DFT results

When a neutral Zn atom on Al's site in bare AlN (11-20) surface (A_cell = 1.07 nm²) is calculated with r2SCAN+rVV10 (remark: this method missed its lab check), the surface segregation energy from the fifth layer, negative if favourable is -1.05 eV, the segregation energy from the fifth atomic layer to the second atomic layer (negative if favourable) is -0.18 eV, the E_seg (layer 5 → layer 3), negative if favourable is -0.14 eV and the segregation energy from the fifth atomic layer to the fourth atomic layer (negative if favourable) is -0.05 eV.